Q: What does r²SCAN give for an alpha-MgPd3(1 1 2) slab?
A: The work function is 4.5 eV.

Task: estimate the r²SCAN result for Mn31WN32 (I4/mmm, tetragonal).
Answer: shear modulus 120 GPa and Young's modulus 300 GPa

Task: estimate the r2SCAN+rVV10 result for Sr5Bi3 (P6_3/mcm, hexagonal) (remark: metallic, and in good metals electrons carry most of the heat).
Answer: Debye mean of the sound speeds 2.11 km/s, highest sound speed in any direction 3.64 km/s, lowest sound speed in any direction 1.72 km/s, acoustic impedance of a polycrystal 18.7 MRayl and least lattice thermal conductivity at 300 K by Cahill's model 0.34 W/(m K)

Task: estimate the HSE result for NaBi4Cu3W8O32 (P-1, triclinic).
Answer: energy of formation -1.8 eV per atom

Task: estimate the r²SCAN result for perovskite barium metastannate.
Answer: energy of formation -2.5 eV per atom

Task: estimate the r2SCAN+rVV10 result for cubic double perovskite barium magnesium tungstate.
Answer: density 7.28 g/cm³, energy above competing phases -63 meV/atom and cohesive energy 6.26 eV/atom

Task: estimate the DD-r2SCANH with spin-orbit coupling result for Ba2PbB6O12 (R-3).
Answer: calculated band gap 6.6 eV

Task: estimate the DD-r2SCANH with spin-orbit coupling result for La2ZnO4 (P42/ncm).
Answer: calculated band gap 3.8 eV

Experiment gives CoGa (Pm-3m) a formation enthalpy of -71 kJ/mol, or -0.37 eV/atom (B2).
Q: What does GGA-PBEsol give for B2 CoGa?
A: The energy of formation is -0.3 eV per atom.

Task: estimate the r²SCAN result for a SrMgO2(10-10) slab (P3_121, trigonal).
Answer: surface energy 1.3 J/m²

Q: What does r²SCAN give for TaVO5 (Pnma)?
A: The free energy of adsorbed OH is 2.20 eV, the overpotential of oxygen evolution is 1.09 V, the free energy of the step from OH to O is 2.32 eV and the distance from 1.6 eV of the free energy of the step from OH to O is 0.72 eV.

Task: estimate the r2SCAN+U+rVV10 result for Li3CuF6 (R-3, rhombohedral).
Answer: calculated band gap 2.5 eV

Q: What does r²SCAN give for a CdGaF5(1 1 -2) slab (C2/c, monoclinic)?
A: The surface energy is 0.4 J/m².

Q: What does r2SCAN+U give for Ba16Mn7GeO32 (C2/m, monoclinic)?
A: The energy of formation is -2.6 eV per atom.

Q: What does r²SCAN give for a Fe5CoGa2(1 1 2) slab (P-4m2, tetragonal)?
A: The work function is 4.7 eV.

Q: What does TDDFT on the F centre (PBE0, in an embedded cluster) give for PbFCl-type strontium fluoride chloride?
A: The mean energy of the F centre's absorption band by TDDFT is 3.00 eV, the photon energy of the lowest part of the F centre's band by TDDFT is 2.80 eV and the splitting of the F centre's band by TDDFT is 0.62 eV.

Q: What does RPBE give for Ta4N5 (I4/m, tetragonal) (compare: mixture)?
A: The volume in RPBE is 11.48 Å³ per atom and the formation energy in RPBE is -0.906 eV per atom.

In the lab, Pb2O(CO3) (P212121) shows a formation enthalpy of -920.5 kJ/mol (298 K).
Q: What does r2SCAN+rVV10 give for Pb2O(CO3) (P212121)?
A: The energy of formation is -1.5 eV per atom.

Task: estimate the r2SCAN+rVV10 result for Ti5Pd (Cmmm).
Answer: net moment 0.0 μB per atom

Q: What does r²SCAN give for a Hf2Zr3N4(1 0 -3) slab (C2/m, monoclinic)?
A: The surface energy is 1.7 J/m².

Q: What does r2SCAN+rVV10 give for Fe2VSe3 (Pmmn, orthorhombic) (remark: the magnetic order is undecided)?
A: The largest atomic moment is 2.93 μB, the magnetisation is 0.00 T and the size of the spin polarisation at Fermi level is 0.00 %.

Q: What does HSE give for InAlO3 (C2/m, monoclinic)?
A: The calculated least direct gap is 4.45 eV.

Task: estimate the r²SCAN result for PtAu15 (P-6m2, hexagonal).
Answer: elongation of the equilibrium shape 1, flatness of the equilibrium shape 1.03, share of the equilibrium shape on its main form of face 39 %, mean surface energy of the equilibrium shape 0.94 J/m², formation energy of a 5 nm particle 0.144 eV per atom and sphericity of the equilibrium shape 0.94

Q: What does the study of a defect (r2SCAN, against HSE06's band edges, with one trapped carrier's self-interaction removed) give for Sc on Zr's site in PbZrO3 (Pbam)?
A: The defect's formation energy in mid-gap, under the growth that favours it is -0.26 eV.